Computed values

isolated Li⁰–Ag⁰ atom pair, lowest electronic state found, classical scattering by the repulsive part of the potential, by centre-of-mass energy | scalar-relativistic ωB97M-V (remark: not checked against measurements) | transport cross section at 100 eV: 2.02 Å² | transport cross section at 300 eV: 1.05 Å² | transport cross section at 1000 eV: 0.456 Å² | transport cross section at 3000 eV: 0.182 Å²
isolated Ta⁰–Re⁰ atom pair, lowest electronic state found, classical scattering by the repulsive part of the potential, by centre-of-mass energy | scalar-relativistic LDA (remark: not checked against measurements) | transport cross section at 100 eV: 4.86 Å² | transport cross section at 300 eV: 3.41 Å² | transport cross section at 1000 eV: 2.11 Å² | transport cross section at 3000 eV: 1.26 Å²
isolated Ca⁰–Xe⁰ atom pair, lowest electronic state found, classical scattering by the repulsive part of the potential, by centre-of-mass energy | scalar-relativistic r2SCAN (remark: not checked against measurements) | transport cross section at 100 eV: 5.29 Å² | transport cross section at 300 eV: 3.04 Å² | transport cross section at 1000 eV: 1.48 Å² | transport cross section at 3000 eV: 0.734 Å²
isolated Cu⁰–In⁰ atom pair, lowest electronic state found, classical scattering by the repulsive part of the potential, by centre-of-mass energy | scalar-relativistic CCSD(T) (remark: not checked against measurements; less sure, as one determinant describes the pair poorly) | transport cross section at 100 eV: 4.38 Å² | transport cross section at 300 eV: 2.79 Å²
isolated Nb⁰–Cd⁰ atom pair, lowest electronic state found, classical scattering by the repulsive part of the potential, by centre-of-mass energy | scalar-relativistic LDA (remark: not checked against measurements) | transport cross section at 100 eV: 5.01 Å² | transport cross section at 300 eV: 3.17 Å² | transport cross section at 1000 eV: 1.82 Å² | transport cross section at 3000 eV: 0.979 Å²
isolated Pd⁰–Te⁰ atom pair, lowest electronic state found, classical scattering by the repulsive part of the potential, by centre-of-mass energy | scalar-relativistic CCSD(T) (remark: not checked against measurements) | transport cross section at 100 eV: 5.33 Å²
an isolated pair of neutral Cs and Au atoms, lowest electronic state found, classical scattering by the repulsive part of the potential, by centre-of-mass energy | scalar-relativistic MP2 (remark: not checked against measurements) | transport cross section at 100 eV: 5.90 Å² | transport cross section at 300 eV: 3.93 Å²
an isolated pair of neutral Sb and Xe atoms, lowest electronic state found, classical scattering by the repulsive part of the potential, by centre-of-mass energy | scalar-relativistic ωB97M-V (remark: not checked against measurements) | transport cross section at 100 eV: 6.23 Å² | transport cross section at 300 eV: 3.87 Å² | transport cross section at 1000 eV: 2.16 Å² | transport cross section at 3000 eV: 1.14 Å²
isolated P⁰–Ru⁰ atom pair, lowest electronic state found, classical scattering by the repulsive part of the potential, by centre-of-mass energy | scalar-relativistic Hartree-Fock (remark: not checked against measurements) | transport cross section at 100 eV: 3.71 Å² | transport cross section at 300 eV: 2.30 Å² | transport cross section at 1000 eV: 1.16 Å² | transport cross section at 3000 eV: 0.561 Å²
an isolated pair of neutral P and Bi atoms, lowest electronic state found, classical scattering by the repulsive part of the potential, by centre-of-mass energy | scalar-relativistic ωB97M-V (remark: not checked against measurements) | transport cross section at 100 eV: 4.51 Å² | transport cross section at 300 eV: 2.75 Å² | transport cross section at 1000 eV: 1.46 Å² | transport cross section at 3000 eV: 0.735 Å²
isolated O⁰–K⁰ atom pair, lowest electronic state found, classical scattering by the repulsive part of the potential, by centre-of-mass energy | scalar-relativistic PBE0 (remark: not checked against measurements) | transport cross section at 100 eV: 2.07 Å² | transport cross section at 300 eV: 1.22 Å² | transport cross section at 1000 eV: 0.546 Å² | transport cross section at 3000 eV: 0.216 Å²
isolated Rb⁰–Ba⁰ atom pair, lowest electronic state found, classical scattering by the repulsive part of the potential, by centre-of-mass energy | scalar-relativistic LDA (remark: not checked against measurements) | transport cross section at 100 eV: 6.00 Å² | transport cross section at 300 eV: 3.58 Å² | transport cross section at 1000 eV: 1.88 Å² | transport cross section at 3000 eV: 0.994 Å²
isolated Tl⁰–Pb⁰ atom pair, lowest electronic state found, classical scattering by the repulsive part of the potential, by centre-of-mass energy | scalar-relativistic MP2 (remark: not checked against measurements) | transport cross section at 100 eV: 6.31 Å² | transport cross section at 300 eV: 4.26 Å²
isolated Y⁰–Rh⁰ atom pair, lowest electronic state found, classical scattering by the repulsive part of the potential, by centre-of-mass energy | scalar-relativistic LDA (remark: not checked against measurements) | transport cross section at 100 eV: 4.39 Å² | transport cross section at 300 eV: 2.97 Å² | transport cross section at 1000 eV: 1.73 Å² | transport cross section at 3000 eV: 0.912 Å²
isolated Ba⁰–W⁰ atom pair, lowest electronic state found, classical scattering by the repulsive part of the potential, by centre-of-mass energy | scalar-relativistic PBE0 (remark: not checked against measurements) | transport cross section at 100 eV: 5.75 Å² | transport cross section at 300 eV: 3.77 Å² | transport cross section at 1000 eV: 2.17 Å² | transport cross section at 3000 eV: 1.22 Å²
isolated Al⁰–Ar⁰ atom pair, lowest electronic state found, classical scattering by the repulsive part of the potential, by centre-of-mass energy | scalar-relativistic PBE0 (remark: not checked against measurements) | transport cross section at 100 eV: 3.28 Å² | transport cross section at 300 eV: 1.67 Å² | transport cross section at 1000 eV: 0.736 Å² | transport cross section at 3000 eV: 0.305 Å²
an isolated pair of neutral Lu and Hf atoms, lowest electronic state found, classical scattering by the repulsive part of the potential, by centre-of-mass energy | scalar-relativistic PBE0 (remark: not checked against measurements) | transport cross section at 100 eV: 5.07 Å² | transport cross section at 300 eV: 3.38 Å² | transport cross section at 1000 eV: 2.05 Å² | transport cross section at 3000 eV: 1.23 Å²
isolated In⁰–I⁰ atom pair, lowest electronic state found, classical scattering by the repulsive part of the potential, by centre-of-mass energy | scalar-relativistic LDA (remark: not checked against measurements) | transport cross section at 100 eV: 5.59 Å² | transport cross section at 300 eV: 3.64 Å² | transport cross section at 1000 eV: 2.08 Å² | transport cross section at 3000 eV: 1.12 Å²
isolated neutral Ga–Ga atom pair, lowest electronic state found, classical scattering by the repulsive part of the potential, by centre-of-mass energy | scalar-relativistic r2SCAN (remark: not checked against measurements) | transport cross section at 100 eV: 3.65 Å² | transport cross section at 300 eV: 2.33 Å² | transport cross section at 1000 eV: 1.27 Å² | transport cross section at 3000 eV: 0.646 Å²
isolated neutral Ca–Ca atom pair, lowest electronic state found, classical scattering by the repulsive part of the potential, by centre-of-mass energy | scalar-relativistic r2SCAN (remark: not checked against measurements) | transport cross section at 100 eV: 3.65 Å² | transport cross section at 300 eV: 2.01 Å² | transport cross section at 1000 eV: 0.960 Å² | transport cross section at 3000 eV: 0.427 Å²
an isolated pair of neutral Mo and Rh atoms, lowest electronic state found, classical scattering by the repulsive part of the potential, by centre-of-mass energy | scalar-relativistic CCSD(T) (remark: not checked against measurements; less sure, as one determinant describes the pair poorly) | transport cross section at 100 eV: 4.45 Å² | transport cross section at 300 eV: 3.00 Å² | transport cross section at 1000 eV: 1.78 Å² | transport cross section at 3000 eV: 0.956 Å²
an isolated pair of neutral Mn and Xe atoms, lowest electronic state found, classical scattering by the repulsive part of the potential, by centre-of-mass energy | scalar-relativistic CCSD(T) (remark: not checked against measurements) | transport cross section at 100 eV: 4.69 Å² | transport cross section at 300 eV: 2.87 Å² | transport cross section at 1000 eV: 1.51 Å²
isolated Y⁰–Bi⁰ atom pair, lowest electronic state found, classical scattering by the repulsive part of the potential, by centre-of-mass energy | scalar-relativistic ωB97M-V (remark: not checked against measurements) | transport cross section at 100 eV: 5.98 Å² | transport cross section at 300 eV: 3.73 Å² | transport cross section at 1000 eV: 2.09 Å² | transport cross section at 3000 eV: 1.14 Å²
isolated K⁰–Pb⁰ atom pair, lowest electronic state found, classical scattering by the repulsive part of the potential, by centre-of-mass energy | scalar-relativistic LDA (remark: not checked against measurements) | transport cross section at 100 eV: 4.95 Å² | transport cross section at 300 eV: 2.98 Å² | transport cross section at 1000 eV: 1.59 Å² | transport cross section at 3000 eV: 0.820 Å²
isolated He⁰–Ar⁰ atom pair, lowest electronic state found, classical scattering by the repulsive part of the potential, by centre-of-mass energy | scalar-relativistic PBE0 (remark: the same calculation in r2SCAN missed its lab check on noble gases' repulsion below 80 eV) | transport cross section at 100 eV: 1.27 Å² | transport cross section at 300 eV: 0.565 Å² | transport cross section at 1000 eV: 0.190 Å² | transport cross section at 3000 eV: 0.0552 Å²
isolated Ni⁰–Zn⁰ atom pair, lowest electronic state found, classical scattering by the repulsive part of the potential, by centre-of-mass energy | scalar-relativistic r2SCAN (remark: not checked against measurements) | transport cross section at 100 eV: 3.48 Å² | transport cross section at 300 eV: 2.18 Å² | transport cross section at 1000 eV: 1.15 Å² | transport cross section at 3000 eV: 0.590 Å²
isolated Tc⁰–Hf⁰ atom pair, lowest electronic state found, classical scattering by the repulsive part of the potential, by centre-of-mass energy | scalar-relativistic LDA (remark: not checked against measurements) | transport cross section at 100 eV: 4.52 Å² | transport cross section at 300 eV: 3.12 Å² | transport cross section at 1000 eV: 1.87 Å² | transport cross section at 3000 eV: 1.06 Å²
an isolated pair of neutral Sc and Sb atoms, lowest electronic state found, classical scattering by the repulsive part of the potential, by centre-of-mass energy | scalar-relativistic r2SCAN (remark: not checked against measurements) | transport cross section at 100 eV: 4.75 Å² | transport cross section at 300 eV: 2.83 Å² | transport cross section at 1000 eV: 1.44 Å² | transport cross section at 3000 eV: 0.729 Å²
isolated N⁰–P⁰ atom pair, lowest electronic state found, classical scattering by the repulsive part of the potential, by centre-of-mass energy | scalar-relativistic Hartree-Fock (remark: not checked against measurements) | transport cross section at 100 eV: 2.05 Å² | transport cross section at 300 eV: 1.05 Å² | transport cross section at 1000 eV: 0.430 Å² | transport cross section at 3000 eV: 0.166 Å²
isolated neutral Ag–Ag atom pair, lowest electronic state found, classical scattering by the repulsive part of the potential, by centre-of-mass energy | scalar-relativistic PBE0 (remark: not checked against measurements) | transport cross section at 100 eV: 5.27 Å² | transport cross section at 300 eV: 3.37 Å² | transport cross section at 1000 eV: 1.88 Å² | transport cross section at 3000 eV: 1.04 Å²
isolated Rh⁰–W⁰ atom pair, lowest electronic state found, classical scattering by the repulsive part of the potential, by centre-of-mass energy | scalar-relativistic CCSD(T) (remark: not checked against measurements) | transport cross section at 100 eV: 4.74 Å²
isolated Be⁰–Fe⁰ atom pair, lowest electronic state found, classical scattering by the repulsive part of the potential, by centre-of-mass energy | scalar-relativistic MP2 (remark: not checked against measurements; less sure, as one determinant describes the pair poorly; far from CCSD(T), as second order isn't enough) | transport cross section at 100 eV: 1.61 Å² | transport cross section at 300 eV: 0.875 Å² | transport cross section at 1000 eV: 0.366 Å² | transport cross section at 3000 eV: 0.145 Å²